Computed values

formula, symmetry, system, functional, remark, result
Y2ScInN4, I4/mmm, -1% biaxial strain in the (110) plane, DFT (PBE), without LO-TO splitting, highest zone-center phonon 526 cm-1
TaWCSi, C2/m, -, DFT (PBEsol), -, density of states within about 0.2 eV of the Fermi level 0.402 states/eV per atom
Ba₂SrZr₃O₉, Cmmm, at p = 5 GPa, r2SCAN meta-GGA, -, volume 14 Å³/atom
Ba₅P₄, Pnma, under uniaxial strain of +1.6% in the [001] direction, B3LYP, -, calculated smallest direct gap 2.359 eV
ordered Hf₀.₂₅Zr₀.₇₅O₂, I4̄2m, +1.6% isotropic strain within the (110) plane, DFT (PBEsol), -, hole mass (harmonic mean over directions) 1.335 m_e
SrZnSn₂O₆, P4/mmm, -, DFT-LDA, doubtful: the gap is so narrow that the bands may be inverted, hole mass (harmonic mean over directions) 1.180 m_e
ordered Mg₀.₇₅Zn₀.₂₅O, P2₁/m, -, rigid-ion Morse (force field), -, volume 9 Å³/atom
Sc₂H₃P₃O₉, P6₃/m, +0.75% isotropic strain within the (0001) plane, DFT (PBE), -, "energy relative to the unstrained cell 0.109 meV/atom; mean in-plane stress, positive in tension 0.252 GPa"